Simulation summary

We ran r²SCAN+rVV10 on Fe6Co3SiGe2 in #12 and found that its density of states within about 0.4 eV of the Fermi level is 0.683 states/eV per atom, its spin polarisation near the Fermi level is -41.20 %, its largest spin moment on one atom is 2.831 μB and its energy of mixing from Fe2CoGe and Fe2CoSi in the P4/mmm structure is 5.434 meV/atom.